First-principles data

[DD-PBE0 on HSE06 geometries] zinc blende SiC, Cu_{Si}, 3C polytype, charge -1, spin 1, about C3v symmetry, nucleus: C with 4 Si at 1.87 to 1.90 Å, 4.8 Å from the atom with the most spin, mean of 3 alike: ¹³C isotropic hyperfine parameter a_iso = 2.60 MHz, axial component b of the carbon-13 hyperfine tensor (A∥ = a + 2b) = 1.05 MHz, N↑ − N↓ in the atom's Voronoi cell = 0.017 electrons
[PBEsol on HSE06 geometries] C (Fd-3m, no. 227), Mg_{C}-Si_{C} complex, charge +1, spin 1/2, about Cs symmetry, nucleus: C with 3 C at 1.52 to 1.54 Å and 1 Si at 1.82 Å, 3.0 Å from the atom with the most spin, mean of 2 alike (remark: probably depends on the cell's size): ¹³C isotropic hyperfine parameter a_iso = 1.85 MHz, axial component b of the carbon-13 hyperfine tensor (A∥ = a + 2b) = 2.44 MHz, N↑ − N↓ in the atom's Voronoi cell = 0.018 electrons